GGA-PBEsol gives Au grain-boundary diffusion in fcc Rh along the Σ5 (210)[001] symmetric tilt boundary (remark: the same calculation in r2SCAN missed its lab check) a migration energy of the Au–vacancy pair on Rh sites along [001] of 1.64 eV, a migration energy of the Au–vacancy pair on Rh sites along [1-20] of 1.82 eV, an energy barrier for Au interstitial or interstitialcy migration along [001] of 1.57 eV and an energy barrier for Au interstitial or interstitialcy migration along [1-20] of 2.17 eV.